DFT results

Within r2SCAN+rVV10 with PBEsol's Born charges and ε∞, Al-doped rutile TiO$_{2}$ with 2 Al replacing Ti and 1 O vacancy per 8 formula units (lowest-energy configuration found, (001) film under +2% biaxial strain, space group Cm, ideal rutile axes with a ≤ b, single domain at 0 K and constant strain) (remark: this method missed its lab check; undoped rutile TiO2 comes out much too soft) is found to have a smallest principal static dielectric constant ε$_{s}$,min of 23.9, a second-largest principal static dielectric constant of 32.4 and a largest eigenvalue of the static dielectric tensor of 74.6. Within r2SCAN meta-GGA, a Ni substitutional in diamond (carbon) (lowest-energy configuration for each charge state) is found to have an Ω$_{rel}$ for q = -1 with E$_{F}$ at the valence-band maximum of 9.0 Å3, a charge-state -1 relaxation volume, Fermi level pinned to the conduction band edge of 8.1 Å3, a biaxial strain coefficient of the formation energy ((001) plane, tensile strain positive) in charge state -1, Fermi energy at the valence-band maximum of -450 meV/% and a strain sensitivity of the charged-state formation energy at the VBM, q = -1, uniaxial tensile stress along [110], signed per unit tensile strain of -222 meV/%. an isolated system of one neutral tin atom and one neutral gold atom (lowest electronic state found, relative to the separated-atom limit) was studied in scalar-relativistic LDA (remark: not checked against measurements), where its two-body interaction energy at 0.4 Å separation equals 8558.6 eV, its two-body interaction energy at 0.45 Å separation equals 5963.5 eV, its two-body interaction energy at 0.5 Å separation equals 4300.8 eV, its two-body interaction energy at 0.6 Å separation equals 2398.2 eV, its two-body interaction energy at 0.7 Å separation equals 1382.0 eV and its two-body interaction energy at 0.8 Å separation equals 818.7 eV. Within LAK on r2SCAN geometries, an O atom (bonded to 2 Ga and 1 Zn; 2.08 Å from the defect) at interstitial H (charge -1; as a hydroxyl; nearest metals Zn at 2.5 Å, In at 2.7 Å, Ga at 2.9 Å, In at 3.0 Å and In at 3.0 Å) in melt-quenched amorphous InGaZnO$_{4}$ (quench rate 270 K/ps) (remark: such values missed their lab check; a learned potential made the glass; it may ionize in a larger cell; metals trap two of the electrons, and in HSE06 such forms are almost never as stable as charge +1) is found to have a ¹⁷O QCC (C_Q) of 4.72 MHz. Within ωB97M-V/SMD//B3LYP-D4 with no outer waters, NbF$_{7}$²⁻ (aq) (capped trigonal prismatic, singlet) is found to have a q$_{IAO}$(Nb) of 2.18 e and an IAO atomic charge averaged over the F ligands of -0.60 e. Within HSE06 on r2SCAN geometries, a Ga atom (bonded to 4 O at 1.82 to 1.92 Å) in amorphous-phase Ga$_{2}$O$_{3}$ (quenched, defect-free, sample ID 4) (remark: such values missed their lab check; a learned potential made the glass; the sign means little, as η is near 1) is found to have a C_Q (e²qQ/h) of ⁷¹Ga of -20.9 MHz. adsorbed GeCl$_{4}$ on unpassivated Si(100) with a p(2×2) buckled-dimer reconstruction (molecular adsorption, coverage 0.85 nm⁻²) was studied in r2SCAN+rVV10 (remark: at best metastable, as a reacted form is lower in r2SCAN+rVV10), where its adsorbate net charge from Bader analysis equals -0.04 e and its adsorbate-induced shift of the vacuum level equals -0.25 eV. Within ωB97M-V/SMD//B3LYP-D4, the second transition state in the aqueous cleavage of the Si-O bond of Si(OH)3-OSiH3 (a cluster model of SiO2) by HF (3 further explicit waters, etchant at 1 mol/L, associative path; at this point: H transfer) is found to have a Wiberg bond order between the central Si and the leaving O of 0.44, an IAO atomic charge at the Si centre of 1.92 e and an IAO atomic charge on the departing O atom of -0.92 e. Within RPBE//rev-vdW-DF2, the reaction AlCl2* → AlCl* + Cl* on W(110) (remark: a pose with a barely broken bond is lower; the top lies below the separated reactants or products) is found to have an E$_{TS}$ − E$_{IS}$, with the adsorbed reactant as initial state of -0.21 eV. Within r2SCAN meta-GGA, the Sn interstitial in beta-trisilicon tetranitride in P6$_{3}$/m, hexagonal (at the global minimum of its migration energy profile) (remark: not checked against measurements) is found to have an Ω$_{rel}$ at q = 0 of 7.9 Å3. Within PBEsol on HSE06 geometries, Cu on Ga's site in wurtzite GaN in P63mc (charge +1, spin 3/2, about C3v symmetry, nucleus: Ga with 4 N at 1.94 to 1.96 Å, 6.37 Å from the atom with the most spin, mean of 6 alike) is found to have a Voronoi atomic spin population ρ of 0.001 electrons. the gas-phase reaction e + InCl$_{2}$(NC$_{4}$H$_{8}$) → NC$_{4}$H$_{8}$⁺ + InCl$_{2}$⁻ + e (ion-pair formation, rearranged cation) (ligand: pyrrolidino) was studied in PBE0-D3(BJ)//ωB97X-D3(BJ) (remark: not checked against measurements), where its thermochemical onset at 0 K equals 4.23 eV. the gas-phase dissociative ionization e⁻ + YCl3(C2H4) → YCl3 + C2H4⁺ + 2 e⁻ was studied in PBE0-D3(BJ)//ωB97X-D3(BJ) (remark: not checked against measurements), where its thermochemical onset at 0 K equals 11.01 eV. the aqueous cleavage of the Si-Si bond of Si(SiH3)F2-SiH3 (a cluster model of silicon) by F⁻ (3 further explicit waters, etchant at 1 mol/L, associative path) was studied in ωB97M-V/SMD//B3LYP-D4 (remark: this method missed its lab check; no saddle was found, so a constrained structure stands in for it; in ωB97M-V/SMD it lies below a neighboring minimum, so is no barrier from that side), where its ΔG‡(TS1) vs. separated reactants (Si–F formation, 25 °C) equals 26.4 kJ/mol. splitting of chemisorbed SiFI3 into adsorbed SiFI2 and an iodine adatom on Si-terminated C54-type TiSi2(111) was studied in r2SCAN+rVV10//rev-vdW-DF2 (remark: not checked against measurements), where its reaction energy with each species adsorbed separately equals -1.13 eV. Within TASK on r2SCAN geometries, Nb-doped SnO$_{2}$ (P42/mnm, 6.25% of Sn sites substituted, 1.7×10²¹ cm⁻³) (periodically repeated neutral dopants, lattice constants fixed at the undoped r2SCAN values, no SOC) (remark: not checked against measurements; dopant states pin the Fermi level, so the carrier count is an estimate) is found to have a zone-folding-corrected conduction-band group velocity relative to the undoped band's, at the Fermi level that one electron per dopant would give of 0.97, a spectral weight retained by the unfolded CB at the energy that one electron per dopant would fill it to of 91 %, a Nb character of the CB (at E$_{F}$ for 1 e⁻ per dopant) of 1.6 % and a contribution of the replaced host atom to the conduction band before doping, at the Fermi level for one electron per dopant of 3.3 %.